Simulation summary

Calculations on an iron-for-titanium substitution (Fe_Ti) (site 2 of 2) in HfTi2SiO8 (Cmm2, orthorhombic) (1 in 4) with r2SCAN yield a M_tot per cell of 4 μ_B and a maximum local spin moment of 3.217 μ_B.
With r2SCAN+D3(BJ)-ATM, we obtain for an antimony-for-tin substitution (Sb_Sn) in ZrSnSe4 (I-4, tetragonal) (1 in 5) a M_tot per cell of 0.993 μ_B and a maximum local spin moment of 0.099 μ_B.